crystal  symmetry  case  method  result
VNbTi₂N₄  Pmmm  -1% (001) biaxial strain  GFN1-xTB (tight binding)  energy difference ΔE with respect to the unstrained lattice 2.486 meV atom⁻¹; average in-plane normal stress (+ tensile, − compressive) -4.626 GPa
AlSb (aluminium antimonide)  -  ε_[110] = -0.8%, uniaxial  PBE+D3(BJ)  energy difference ΔE with respect to the unstrained lattice 0.467 meV atom⁻¹; σ (uniaxial, tension positive) -0.632 GPa
zinc-blende boron monophosphide  F4̄3m  ε_[111] = -1%, uniaxial  PET-OMat-S (machine-learned potential)  energy difference ΔE with respect to the unstrained lattice 1.332 meV atom⁻¹; σ (uniaxial, tension positive) -3.707 GPa
Ru₂WZr₃Si₃  Amm2  +3% (001) biaxial strain  PET-OMAD-S (machine-learned potential)  energy difference ΔE with respect to the unstrained lattice 27.46 meV atom⁻¹; average in-plane normal stress (+ tensile, − compressive) 8.876 GPa